Simulation summary

hexagonal NbWSe4 in P-6m2, point defect As_Se (next to 3 Nb), 1-in-16 replacement by rev-vdW-DF2 => density of states within about 0.4 eV of the Fermi level 0.448 states/eV per atom
trigonal Cd4Mg2S3Se3 in P-3m1, point defect I_S (next to 6 Mg), 1-in-9 replacement by MACE-MPA-0 (machine-learned potential) => substitution energy 1.00 eV
orthorhombic ordered Ga0.5Al0.5N in Pmn21, (100) facet, 7.9 Å slab by DFT (LDA) => calculated band gap 2.09 eV
orthorhombic CoFe in Cmmm, (010) facet, 4.0 Å slab by DFT-PBE => work function 4.81 eV
monoclinic ordered Ge0.5Si0.5O2 in Cc, neutral point defect V_Ge (site 1 of 2), 24-atom host supercell by DFT-PBE (remark: doubtful) => largest spin moment on one atom 0.569 μB
antiperovskite Sc3InN by DFT (LDA) => density of states within about 0.4 eV of the Fermi level 0.456 states/eV per atom
monoclinic Ge4SSeTe2 in Pm, point defect Bi_Se, 1-in-4 replacement by DFT-PBEsol => substitution energy 1.15 eV
monoclinic VBrCl in Cm by optB88-vdW => calculated widest gap near the Fermi level 1.292 eV, calculated gap between filled and empty levels 1.292 eV
trigonal InGa3TeSe3 in P3m1 by DFT (LDA) => calculated gap between filled and empty levels 0.154 eV
YNbO4 in P2/c, (010) surface, 10.8 Å film by DFT-r2SCAN => ionization potential 7.35 eV
orthorhombic ordered Cd0.5Zn0.5Se in Pmc21, (010) facet, 14.4 Å slab by Stillinger-Weber (force field) => surface energy 0.72 J/m²
rhombohedral CdSc2O4 in R3m, point defect Zn_Cd (4-fold site), 1-in-4 replacement by RPBE (remark: doubtful: it includes the strain energy of another functional's geometry) => substitution energy -0.55 eV
monoclinic Ag2ZnSnO4 in C2/m by DFT-PBE => shear modulus (Hill average) 31.93 GPa, Young's modulus (Hill average) 87.28 GPa, Poisson's ratio (Hill average) 0.367, longitudinal speed of sound in a polycrystal 4.710 km/s, transverse speed of sound in a polycrystal 2.161 km/s
perovskite potassium magnesium fluoride in Pm-3m, neutral point defect V_K, 40-atom host supercell by r²SCAN+rVV10 => net spin moment of the cell 1 μB, largest spin moment on one atom 0.043 μB
1T-TaS2 in P-3m1 by rev-vdW-DF2 => density of states within about 0.2 eV of the Fermi level 0.473 states/eV per atom, mean Fermi velocity 5.510 10⁵ m/s
CaMn2Ge2 in I4/mmm, (100) surface, 3.9 Å film by CHGNet 0.3.0 (machine-learned potential) => surface energy 0.91 J/m²